DFT results

formula & space group & method & E$_f$ [eV/atom] \\
\hline
HfCr4C5 & R-3m & PET-OMat-S (machine-learned potential) & -0.03 \\